Calculated properties

| Crystal | Theory | Remark | Log10 of the forward rate constant in s⁻¹ (200 °C) | Log10 of the forward rate constant in s⁻¹ (300 °C) | Log10 of the forward rate constant in s⁻¹ (400 °C) | Log10 of the backward rate constant in s⁻¹ (300 °C, per site at unit coverages) |
|---|---|---|---|---|---|---|
| surface dissociation step CH₂CN* + * → CHCN* + H* on Co/Si-terminated CoSi₂(110) | harmonic transition-state theory on optB88-vdW//rev-vdW-DF2 | the same calculation in rev-vdW-DF2 missed its lab check on barriers | 5.4 | 6.8 | 7.8 | 8.2 |